First-principles data

We ran PBE on rock salt VN (Fm-3m, No. 225) (on the lattice of VC) and found that its net magnetization is 0.00 μ_B/atom.